Computed values

bixbyite In2O3 (Ia-3), N on O's site next to Sn on In's site, charge +1, spin 1/2, on the In site with 6 O at a mean 2.18 Å, about C1 symmetry; HSE; total spin population on the In atoms: 0.00 electrons; total spin population on the N atoms: 0.83 electrons; total spin population on the O atoms: 0.17 electrons; total spin population on the Sn atoms: -0.01 electrons
ZnO, $\mathrm{N_{O}}$–$\mathrm{In_{Zn}}$ center, charge state +1, total spin 1/2, approximate point group C1; HSE; total spin population on the In atoms: 0.00 electrons; total spin population on the N atoms: 0.70 electrons; total spin population on the O atoms: 0.19 electrons; total spin population on the Zn atoms: 0.11 electrons